First-principles data

Formula  Case  Functional  Remark  Core-level O 1s binding-energy shift (relative to its element's mean in the defect-free film) [eV]
amorphous gallium zinc oxide with an atomic Ga:Zn ratio of 2:1  O atom (neighbours Ga at 1.89 Å (which has 5 O), Ga at 1.90 Å (4 O), Zn at 2.02 Å (4 O), Zn at 2.09 Å (4 O); 3.89 Å from the defect) at an O vacancy (charge +2; the missing O was bonded to 2 Ga and 2 Zn; nearest metals Ga at 2.1 Å, Ga at 2.3 Å, Zn at 2.4 Å, Zn at 2.7 Å and Ga at 3.6 Å)  HSE06 ΔSCF on r²SCAN geometries  not checked against measurements; a learned potential made the glass; without the cell's charged background, about 0.2 eV higher per unit of positive charge  0.12
In-Ga-Zn oxide (amorphous, 3:1:1 metal atomic ratio)  O atom (of a hydroxyl; neighbours In at 2.17 Å (which has 6 O), In at 2.18 Å (6 O); H at 0.979 Å; 0.98 Å from the defect) at interstitial H (charge -1; as a hydroxyl; nearest metals Ga at 2.6 Å, Ga at 2.7 Å, In at 2.7 Å, In at 2.8 Å and In at 3.2 Å)  HSE06 ΔSCF on r²SCAN geometries  a learned potential made the glass; metals trap two of the electrons, and in HSE06 such forms are almost never as stable as charge +1; without the cell's charged background, about 0.2 eV higher per unit of positive charge  0.30